First-principles data

According to r²SCAN on HSE06 geometries, the Ga-F pair (Ga_Hf–F_O) in HfZrO4 (Pc) (polar orthorhombic phase, Hf and Zr in alternate (001) planes, charge -1, spin 1/2, on the O site with 2 Hf and 1 Zr at a mean 2.11 Å, about C1 symmetry, nucleus: O with 1 Ga at 1.98 Å, 2 Zr at 2.15 to 2.21 Å and 1 Hf at 2.21 Å, 1.98 Å from the atom with the most spin) (remark: this charge is never the stable one) has an eQV_zz/h at the ¹⁷O nucleus of 1.35 MHz and an integrated spin magnetization in the atom's Voronoi volume of 0.054 electrons.
According to r²SCAN on HSE06 geometries, N on O's site next to Sn on Hf's site in monoclinic HfO2 (P21/c) (charge +2, spin 1/2, on the O site with 3 Hf at a mean 2.08 Å, about C1 symmetry, nucleus: O with 1 N at 1.39 Å and 3 Hf at 2.25 to 2.28 Å, 1.39 Å from the atom with the most spin) has an eQV_zz/h at the ¹⁷O nucleus of -11.6 MHz and an integrated spin magnetization in the atom's Voronoi volume of 0.115 electrons.
According to DD-PBE0 on HSE06 geometries, Cr incorporated on the Al sublattice (Cr_Al) in sapphire (Al2O3) (charge +2, spin 1/2, about C1 symmetry, nucleus: O with 1 Cr at 1.68 Å and 3 Al at 1.99 to 2.23 Å, 1.68 Å from the atom with the most spin) (remark: the sign means little, as η is near 1) has an eQV_zz/h at the ¹⁷O nucleus of 1.65 MHz.
According to r²SCAN on HSE06 geometries, Ca on Zr's site next to a vacancy of O in monoclinic ZrO2 (P21/c) (charge -1, spin 1/2, on the O site with 3 Zr at a mean 2.09 Å, about C1 symmetry, nucleus: O with 2 Zr at 1.99 to 2.03 Å and 1 Ca at 2.29 Å, 3.68 Å from the atom with the most spin) has an eQV_zz/h at the ¹⁷O nucleus of 1.41 MHz and an integrated spin magnetization in the atom's Voronoi volume of 0.022 electrons.
According to DD-PBE0 on HSE06 geometries, La incorporated on the Zr sublattice (La_Zr) in zircon-type ZrSiO4 (charge +1, spin 1, about C1 symmetry, nucleus: O with 1 Si at 1.66 Å and 2 Zr at 2.20 to 2.30 Å, 2.26 Å from the atom with the most spin) (remark: the defect's images may have set the spin's place; the sign means little, as η is near 1) has an eQV_zz/h at the ¹⁷O nucleus of 4.18 MHz.
According to r²SCAN on HSE06 geometries, the Zr-C pair (Zr_Si–C_O) in alpha-quartz SiO2 (charge +1, spin 1/2, about C1 symmetry, nucleus: O with 2 Si at 1.60 to 1.61 Å, 3.12 Å from the atom with the most spin) (remark: a lower, rearranged state exists) has an eQV_zz/h at the ¹⁷O nucleus of -5.08 MHz and an integrated spin magnetization in the atom's Voronoi volume of 0.010 electrons.
At the r²SCAN on HSE06 geometries level, F on O's site next to La on Hf's site in HfSiO4 (I41/amd) (charge -1, spin 1/2, about Cs symmetry, nucleus: O with 1 Si at 1.65 Å and 2 Hf at 2.08 to 2.27 Å, 1.65 Å from the atom with the most spin, mean of 2 alike) (remark: this charge is never the stable one) shows an eQV_zz/h at the ¹⁷O nucleus of 2.93 MHz and an integrated spin magnetization in the atom's Voronoi volume of 0.058 electrons.
According to r²SCAN on HSE06 geometries, the H-Al pair (H_i–Al_Ti) in rutile TiO2 (charge -1, spin 1/2, about C1 symmetry, nucleus: O with 3 Ti at 1.88 to 2.03 Å, 2.03 Å from the atom with the most spin) has an eQV_zz/h at the ¹⁷O nucleus of 1.21 MHz and an integrated spin magnetization in the atom's Voronoi volume of 0.010 electrons.
According to r²SCAN on HSE06 geometries, Ag on Zn's site next to a vacancy of Zn in wurtzite ZnO (P63mc) (charge +1, spin 1, about C1 symmetry, nucleus: O with 3 Zn at 1.96 to 2.00 Å and 1 Ag at 2.25 Å, 6.22 Å from the atom with the most spin) (remark: the ground state is unsure) has an eQV_zz/h at the ¹⁷O nucleus of -3.37 MHz and an integrated spin magnetization in the atom's Voronoi volume of -0.009 electrons.
At the r²SCAN on HSE06 geometries level, Co incorporated on the Ti sublattice (Co_Ti) in tetragonal SrTiO3 (I4/mcm) (charge -1, spin 2, about C1 symmetry, nucleus: O with 1 Co at 1.85 Å, 1 Ti at 2.05 Å and 3 Sr at 2.64 to 2.78 Å, 1.85 Å from the atom with the most spin) (remark: the ground state is unsure; some of the distortion may be the host's own) shows an eQV_zz/h at the ¹⁷O nucleus of -1.81 MHz and an integrated spin magnetization in the atom's Voronoi volume of 0.311 electrons.